Calculations on an O atom (bonded to 1 In, 1 Ga and 1 Zn; 3.02 Å from the defect) at interstitial H (charge -1; as H on metal; nearest metals Zn at 1.7 Å, In at 2.1 Å, Zn at 2.9 Å, Ga at 3.0 Å and In at 3.2 Å) in amorphous InGaZnO4 (a-InGaZnO4) with r2SCAN (remark: such values missed their lab check; a learned potential made the glass; usually not the lowest form at this charge; includes a lasting rearrangement of the glass) yield a ¹⁷O QCC (C_Q) of 4.79 MHz and a quadrupole asymmetry parameter η of 0.22.

Calculations on an O atom (bonded to 1 In, 2 Ga and 1 Zn; 3.33 Å from the defect) at an O vacancy (charge 0; the missing O was bonded to 1 In and 2 Ga; nearest metals In at 1.6 Å, Ga at 1.7 Å, Ga at 2.9 Å, In at 3.1 Å and Zn at 3.4 Å) in amorphous InGaZnO_x (In/Ga/Zn molar ratio 1/2/1) with HSE06 on r2SCAN geometries (remark: such values missed their lab check; a learned potential made the glass; includes a lasting rearrangement of the glass) yield a ¹⁷O QCC (C_Q) of -1.77 MHz.

With r2SCAN, we obtain for an O atom (bonded to 3 Ga; 3.47 Å from the defect) at an O vacancy holding one H (charge -1; as H on metal; the missing O was bonded to 3 Ga; nearest metals Ga at 1.6 Å, Ga at 1.6 Å, Ga at 2.1 Å, Ga at 3.3 Å and Ga at 3.4 Å) in amorphous Ga2O3 (a-Ga2O3) (remark: such values missed their lab check; a learned potential made the glass; metals trap two of the electrons, and in HSE06 such forms are almost never as stable as charge +1) a ¹⁷O QCC (C_Q) of 5.41 MHz and a quadrupole asymmetry parameter η of 0.41.

With r2SCAN, we obtain for an O atom (bonded to 3 In; to 3 In and 1 Zn without the defect; 2.67 Å from the defect) at an O vacancy holding one H (charge -1; as H on metal; the missing O was bonded to 1 In, 1 Ga and 2 Zn; nearest metals Ga at 1.7 Å, Zn at 2.1 Å, In at 2.5 Å, Zn at 2.9 Å and Zn at 3.5 Å) in amorphous In-Ga-Zn oxide (In:Ga:Zn = 4:2:3) (remark: such values missed their lab check; a learned potential made the glass; it may ionize in a larger cell; metals trap two of the electrons, and in HSE06 such forms are almost never as stable as charge +1) a ¹⁷O QCC (C_Q) of 4.71 MHz and a quadrupole asymmetry parameter η of 0.58.

With r2SCAN, we obtain for an O atom (neighbours Ga at 1.81 Å (which has 3 O), Zn at 1.99 Å (5 O), In at 2.12 Å (5 O); 2.75 Å from the defect) at an O vacancy holding two H (charge 0; as two H on metals; the missing O was bonded to 1 Ga and 2 Zn; nearest metals Zn at 1.8 Å, Zn at 1.9 Å, Ga at 2.4 Å, Zn at 3.3 Å and Ga at 3.3 Å) in amorphous InGaZnO_x (In/Ga/Zn molar ratio 1/1/4) (remark: such values missed their lab check; a learned potential made the glass) a ¹⁷O QCC (C_Q) of -3.15 MHz and a quadrupole asymmetry parameter η of 0.89.

Calculations on an O atom (bonded to 2 In and 3 Zn at 1.93 to 2.55 Å) in amorphous In-Zn-O with In:Zn = 1:1 (quenched sample no. 4, free of defects) with r2SCAN (remark: such values missed their lab check; a learned potential made the glass) yield a ¹⁷O QCC (C_Q) of -2.67 MHz and a quadrupole asymmetry parameter η of 0.26.

With r2SCAN, we obtain for an O atom (of a hydroxyl; neighbours In at 2.17 Å (which has 6 O), In at 2.19 Å (6 O), In at 2.24 Å (6 O); H at 1.013 Å; 1.01 Å from the defect) at interstitial H (charge +1; as a hydroxyl; nearest metals In at 2.4 Å, In at 2.6 Å, In at 2.7 Å, In at 2.7 Å and Ga at 2.9 Å) in amorphous In-Ga-O with In:Ga = 2:1 (remark: such values missed their lab check; a learned potential made the glass; the sign means little, as η is near 1) a ¹⁷O QCC (C_Q) of -3.44 MHz and a quadrupole asymmetry parameter η of 0.83.

Calculations on an O atom (bonded to 1 In, 2 Ga and 1 Zn at 1.89 to 2.29 Å) in amorphous InGaZnO_x (In/Ga/Zn molar ratio 1/1/2) (quenched sample no. 1, free of defects) with r2SCAN (remark: such values missed their lab check; a learned potential made the glass) yield a ¹⁷O QCC (C_Q) of -4.38 MHz and a quadrupole asymmetry parameter η of 0.62.

With r2SCAN, we obtain for an O atom (neighbours Ga at 1.84 Å (which has 4 O), Ga at 1.92 Å (4 O), In at 2.25 Å (6 O); 2.44 Å from the defect) at interstitial H (charge -1; as H on metal; nearest metals Ga at 1.6 Å, Ga at 2.5 Å, Ga at 2.5 Å, In at 2.9 Å and Ga at 3.2 Å) in amorphous In-Ga oxide (In:Ga = 1:1) (remark: such values missed their lab check; a learned potential made the glass; usually not the lowest form at this charge) a ¹⁷O QCC (C_Q) of 3.68 MHz and a quadrupole asymmetry parameter η of 0.57.

With LAK on r2SCAN geometries, we obtain for an O atom (bonded to 2 In and 1 Zn; to 3 In without the defect; 3.88 Å from the defect) at an O vacancy holding two H (charge +2; as one H on metal and a hydroxyl; the missing O was bonded to 1 In, 1 Ga and 2 Zn; nearest metals Zn at 1.7 Å, Ga at 2.0 Å, Zn at 2.1 Å, In at 3.0 Å and Ga at 3.4 Å) in amorphous InGaZnO_x (In/Ga/Zn molar ratio 3/1/2) (remark: such values missed their lab check; a learned potential made the glass; includes a lasting rearrangement of the glass) a ¹⁷O QCC (C_Q) of 4.07 MHz.

Calculations on an O atom (bonded to 2 Ga and 2 Zn; to 2 Ga and 1 Zn without the defect; 3.83 Å from the defect) at interstitial H (charge -1; as H on metal; nearest metals Ga at 1.6 Å, Zn at 2.0 Å, Ga at 2.6 Å, Ga at 2.9 Å and Ga at 3.0 Å) in amorphous InGaZnO_x (In/Ga/Zn molar ratio 1/3/2) with LAK on r2SCAN geometries (remark: such values missed their lab check; a learned potential made the glass; usually not the lowest form at this charge; the sign means little, as η is near 1) yield a ¹⁷O QCC (C_Q) of -3.47 MHz.

With HSE06 on r2SCAN geometries, we obtain for an O atom (bonded to 1 In and 2 Ga; to 1 In and 3 Ga without the defect; 2.64 Å from the defect) at an O vacancy holding two H (charge +2; as one H on metal and a hydroxyl; the missing O was bonded to 3 Ga; nearest metals Ga at 1.8 Å, Ga at 2.4 Å, Ga at 2.8 Å, Ga at 2.9 Å and Ga at 3.1 Å) in amorphous InGaZnO_x (In/Ga/Zn molar ratio 1/4/1) (remark: such values missed their lab check; a learned potential made the glass) a ¹⁷O QCC (C_Q) of 3.69 MHz.

With LAK on r2SCAN geometries, we obtain for an O atom (bonded to 3 Ga; to 4 Ga without the defect; 2.32 Å from the defect) at an O vacancy (charge 0; the missing O was bonded to 2 Ga and 2 Zn; nearest metals Zn at 1.6 Å, Ga at 1.6 Å, Zn at 2.2 Å, Ga at 2.3 Å and Ga at 3.2 Å) in amorphous Ga-Zn-O with Ga:Zn = 5:1 (remark: such values missed their lab check; a learned potential made the glass) a ¹⁷O QCC (C_Q) of 5.19 MHz.

Calculations on an O atom (bonded to 2 In, 1 Ga and 1 Zn; 3.77 Å from the defect) at an O vacancy holding one H (charge +1; as H on metal; the missing O was bonded to 2 In and 2 Ga; nearest metals Ga at 2.1 Å, In at 2.2 Å, In at 2.2 Å, Ga at 2.4 Å and In at 3.5 Å) in amorphous InGaZnO_x (In/Ga/Zn molar ratio 3/2/1) with HSE06 on r2SCAN geometries (remark: such values missed their lab check; a learned potential made the glass) yield a ¹⁷O QCC (C_Q) of 2.18 MHz.

With LAK on r2SCAN geometries, we obtain for an O atom (bonded to 1 In, 1 Ga and 2 Zn; 2.73 Å from the defect) at interstitial H (charge +1; as a hydroxyl; nearest metals Ga at 2.4 Å, Ga at 2.4 Å, In at 2.9 Å, In at 3.1 Å and Ga at 3.1 Å) in amorphous InGaZnO_x (In/Ga/Zn molar ratio 2/2/1) (remark: such values missed their lab check; a learned potential made the glass) a ¹⁷O QCC (C_Q) of 3.15 MHz.

Calculations on an O atom (bonded to 3 In; 3.25 Å from the defect) at interstitial H (charge -1; as H on metal; nearest metals In at 1.8 Å, Ga at 1.8 Å, In at 3.1 Å, Ga at 3.1 Å and In at 3.4 Å) in amorphous In-Ga-Zn oxide (In:Ga:Zn = 3:1:1) with r2SCAN (remark: such values missed their lab check; a learned potential made the glass; usually not the lowest form at this charge) yield a ¹⁷O QCC (C_Q) of 5.59 MHz and a quadrupole asymmetry parameter η of 0.70.

With HSE06 on r2SCAN geometries, we obtain for an O atom (of a hydroxyl; neighbours In at 2.18 Å (which has 6 O), In at 2.21 Å (5 O), In at 2.24 Å (6 O); H at 0.988 Å; 0.99 Å from the defect) at interstitial H (charge +1; as a hydroxyl; nearest metals In at 2.5 Å, In at 2.6 Å, In at 2.8 Å, In at 2.9 Å and In at 2.9 Å) in amorphous In-Ga-O with In:Ga = 3:1 (remark: such values missed their lab check; a learned potential made the glass) a ¹⁷O QCC (C_Q) of -4.83 MHz and a quadrupole asymmetry parameter η of 0.30.

Calculations on an O atom (bonded to 3 In; 2.52 Å from the defect) at interstitial H (charge -1; as H on metal; nearest metals In at 1.9 Å, In at 1.9 Å, In at 2.9 Å, Zn at 3.3 Å and Ga at 3.4 Å) in amorphous InGaZnO_x (In/Ga/Zn molar ratio 2/1/1) with HSE06 on r2SCAN geometries (remark: such values missed their lab check; a learned potential made the glass; usually not the lowest form at this charge) yield a ¹⁷O QCC (C_Q) of 5.99 MHz.

Calculations on an O atom (bonded to 4 In at 2.15 to 2.33 Å) in amorphous InGaZnO_x (In/Ga/Zn molar ratio 10/1/1) (quenched sample no. 4, free of defects) with r2SCAN (remark: such values missed their lab check; a learned potential made the glass) yield a ¹⁷O QCC (C_Q) of -2.19 MHz and a quadrupole asymmetry parameter η of 0.23.

Calculations on an O atom (bonded to 2 In and 1 Ga; to 3 In and 1 Ga without the defect; 3.75 Å from the defect) at interstitial H (charge +1; as a hydroxyl; nearest metals Ga at 2.3 Å, Zn at 2.4 Å, Ga at 2.5 Å, Ga at 2.9 Å and In at 3.3 Å) in amorphous InGaZnO_x (In/Ga/Zn molar ratio 2/1/2) with HSE06 on r2SCAN geometries (remark: such values missed their lab check; a learned potential made the glass; includes a lasting rearrangement of the glass) yield a ¹⁷O QCC (C_Q) of 3.32 MHz.

Calculations on an O atom (bonded to 2 In and 1 Zn at 1.90 to 2.15 Å) in amorphous In-Zn-O with In:Zn = 2:1 (quenched sample no. 2, free of defects) with r2SCAN with semicore states (remark: such values missed their lab check; a learned potential made the glass) yield a ¹⁷O QCC (C_Q) of 4.81 MHz.